Computed values

Q: What does RPBE//rev-vdW-DF2 give for the reaction Rh(PF3)2* → Rh(PF3)* + PF3* on Rh(100) (remark: a ligand is bound by another atom than usual; an earlier saddle may be higher; the top lies below the separated reactants or products)?
A: The energy barrier for the surface reaction from the adsorbed initial state is -0.16 eV.

Q: What does rev-vdW-DF2 give for the reaction Mo((CH$_3$)$_3$CN)2Cl$_2$* → Mo(CH$_3$C(CH$_2$)(CH$_3$)N)((CH$_3$)$_3$CN)Cl$_2$* + H* on Mo(110) precovered with 6.8 Cl per nm² (supercell area of 1.75 nm²) (remark: this method missed its lab check on clean surfaces' barriers; a ligand has nearly left the adsorbed molecule)?
A: The energy barrier for the surface reaction from the adsorbed initial state is 0.92 eV.

Q: What does rev-vdW-DF2 give for the reaction cyclo[C(CF3)CHC(CF3)OSiHO]* → SiHOC(CF3)(CHC(CF3)(O))* on Ir(111) (remark: this method missed its lab check)?
A: The energy barrier for the surface reaction from the adsorbed initial state is 0.73 eV.

Q: What does rev-vdW-DF2 give for the reaction Ru(cymene)(tmm)* → Ru(cyclo[C(CH(CH3)2)CHCHC(CH2)CHCH])(tmm)* + H* on Ru(0001) precovered with 1.9 tmm per nm² (1.59 nm² cell, cymene: p-cymene, tmm: trimethylenemethane) (remark: this method missed its lab check on clean surfaces' barriers; the barrier may be too high, as the path starts above the reactants' lowest state)?
A: The energy barrier for the surface reaction from the adsorbed initial state is 0.69 eV.